DFT results

| crystal | space group | theory | remark | result |
|---|---|---|---|---|
| Os₂Se₅ | #12 | rSCAN | doubtful | N(E) within ~0.2 eV of E_F 0.384 states/eV per atom |
| Pd₃Ga | #221 | DFT-HSE06 | - | N(E) within ~0.2 eV of E_F 0.628 states/eV per atom; average Fermi velocity 4.393 10⁵ m/s |
| ScCdGaAl | #47 | DFT-PBEsol | - | N(E) within ~0.2 eV of E_F 0.324 states/eV per atom; average Fermi velocity 7.560 10⁵ m/s; VRH shear modulus G 55.97 GPa; Young's modulus (Voigt–Reuss–Hill average) 137.4 GPa; ν_H 0.227; speed of sound (longitudinal, polycrystalline) 5.197 km/s |
| V₅Si | #65 | TM | - | N(E) within ~0.2 eV of E_F 0.920 states/eV per atom |